Calculated properties

Task: estimate the r2SCAN result for Br solute in Pt at 500 K.
Answer: GB segregation energy at the energetically preferred site -1.491 eV and ΔV per solute atom 5.984 Å3